DFT results

OH-terminated amorphous HfO$_2$ (6.7 OH nm⁻²), reaction SiMe2(nOct)(NMe2) → SiMe2(nOct)* + NMe2* (SiMe2(nOct)(NMe2) = (dimethylamino)dimethyl(octyl)silane), 10 Pa gas pressure, 2.39 nm² cell; transition-state theory on optB88-vdW//r²SCAN+rVV10 (remark: r2SCAN+rVV10 missed its lab check on sticking probabilities; includes a rearrangement of the surface; one patch of a glass that a learned potential made; with estimated vibrations); log10 of the surface reaction rate constant relative to the adsorbed state, k in s⁻¹, T = 250 °C: -5.7